Q: What does HSE03 give for the (11-20) facet of trigonal CdZnO2 (P3m1, trigonal) (8.4 Å film)?
A: The CBM depth below vacuum is 4.51 eV.